Computed values

crystal & symmetry & case & experimental value & theory & remark & surface energy [J/m²] \\
\hline
MoTa & Cmmm & (100)-oriented surface, 6.5 Å thick film & - & PET-OMat-S (machine-learned potential) & - & 3.1 \\
Sn$_{4}$Pt & Ccce & (110)-oriented surface, 11.2 Å thick film & - & GGA-PBEsol & - & 0.8 \\
AgAu & P-6m2 & (11-20)-oriented surface, 10.1 Å thick film & - & GGA-PBE & doubtful: it includes the strain energy of another functional's geometry & 0.9 \\
Te & Pm-3m & (111)-oriented surface, 7.3 Å thick film & - & GGA-PBEsol & - & 0.6 \\
Au$_{2}$MnBa & P4/mmm & (110)-oriented surface, 7.3 Å thick film & - & GGA-PBEsol & - & 0.5 \\
SiC & P6$_{3}$/mmc & (10-10)-oriented surface, 12.4 Å thick film & SiC (phase not stated): mean surface energy = 2.8 J/m² (ceramic) & non-SCC DFTB (tight binding) & - & 1.4 \\
CrMoC$_{2}$ & P-3m1 & (10-10)-oriented surface, 7.3 Å thick film & - & SevenNet-0 (machine-learned potential) & - & 1.6 \\
AlNaGe & P4/nmm & (100)-oriented surface, 10.5 Å thick film & - & PBE+D3(BJ) & doubtful: it includes the strain energy of another functional's geometry & 0.8 \\
TiGeO$_{4}$ & Cmmm & (010)-oriented surface, 12.9 Å thick film & - & SevenNet-0+D3(BJ) (machine-learned potential) & - & 1.0 \\
Nb$_{2}$CN & Pmmn & (010)-oriented surface, 4.4 Å thick film & - & GGA-PBE & doubtful: it includes the strain energy of another functional's geometry & 1.3 \\
Ti$_{2}$ZrC & P6$_{3}$/mmc & (11-20)-oriented surface, 6.1 Å thick film & - & PW91 & doubtful: it includes the strain energy of another functional's geometry & 2.3 \\
MoPt2-type Pt$_{2}$V & - & (010)-oriented surface, 3.8 Å thick film & - & DFT-LDA & doubtful: it includes the strain energy of another functional's geometry & 3.1 \\
L10 PdAu & P4/mmm & (110) surface, 12.0 Å film & - & GGA-PBEsol & - & 1.6 \\
Co2NiGe & Fm-3m & (110) surface, 5.9 Å film & - & PET-OMat-S (machine-learned potential) & - & 1.7 \\
Pb$_{2}$SeTe & R-3m & (11-20)-oriented surface, 4.4 Å thick film & - & PET-OMAD-S (machine-learned potential) & - & 0.3 \\
cadmoselite (CdSe) & - & (10-10)-oriented surface, 11.2 Å thick film & - & PET-OMAD-S (machine-learned potential) & - & 0.3 \\